| Formula | Symmetry | Case | Functional | Remark | F-Si bond distance at the defect site [Å] |
|---|---|---|---|---|---|
| alpha-quartz SiO2 | P3221 | F on O's site next to a vacancy of Si, charge -3, C1 symmetry | HSE06 at r2SCAN's lattice | further local modes may be missing | 1.562 |